Calculated properties

Nb2Rh4ZnHg (Cmmm, #65) was studied in r²SCAN, where its Hg–neighbour distance averaged over the 12 closest atoms equals 2.815 Å.